Simulation summary

Calculations on the reaction Si-O + H2 → Si-H + H-O of one molecule with one Si-O bond in compacted amorphous SiO₂ (at one 1.63 Å bond picked as typical, with the attacked Si bonded to 4 O, and the leaving O to 2 Si at an angle of 131° to the bond) with transition-state theory on r²SCAN+rVV10 (remark: not checked against measurements; the glass is a bond-switching model; a higher saddle may lie on the way; no tunnelling or back reaction) yield a lg A at 900 °C (prefactor A in s⁻¹, incl. ZPVE contribution) of 11.8.

Calculations on the reaction P=O + HCl → P(Cl)-OH of one molecule with one P=O bond in phosphosilicate glass (PSG) with P:Si = 1:8 (Si₃₂P₄O₇₄ model) (at one 1.45 Å bond picked for a low transition state, with the attacked P bonded to 4 O, and the double bond's O to 1 P) with transition-state theory on r²SCAN+rVV10 (remark: not checked against measurements; the glass is a bond-switching model; the highest of 2 saddles; no tunnelling or back reaction) yield a lg A at 25 °C (prefactor A in s⁻¹, incl. ZPVE contribution) of 11.2, a log10 of the reaction rate constant k in s⁻¹ at 400 °C, starting from the molecular precursor state beside the bond of 3.4, a log10 per-bond rate (s⁻¹, equilibrated with 1 bar of gas, 400 °C) of -1.5, a lg A at 400 °C (prefactor A in s⁻¹, incl. ZPVE contribution) of 11.7, a log10 of the reaction rate constant k in s⁻¹ at 900 °C, starting from the molecular precursor state beside the bond of 7.1 and a log10 per-bond rate (s⁻¹, equilibrated with 1 bar of gas, 900 °C) of 1.2.